Task: estimate the r²SCAN result for solute Mn atoms in C1 Ti1 (Fm3̄m, cubic) (element-rich limits at μi = μi(pure element) or where a vacancy formation energy reaches zero, other compounds neglected) (remark: this method missed its lab check; this route is in doubt).
Answer: activation energy for C-vacancy-mediated diffusion at equilibrium under Ti-rich conditions, referenced to the most stable site 5.18 eV and Q (V_C mechanism, equilibrium, C-rich, from the most stable site) 7.57 eV

Q: What does PBEsol on r2SCAN geometries give for dissolved Zn in TaC (Fm-3m) (rich limits set by the pure elements or spontaneous vacancies, ignoring other compounds) (remark: the same calculation in r2SCAN missed its lab check)?
A: The activation energy for C-vacancy-mediated diffusion at equilibrium under Ta-rich conditions, referenced to the most stable site is 3.78 eV and the Q (V_C mechanism, equilibrium, C-rich, from the most stable site) is 5.06 eV.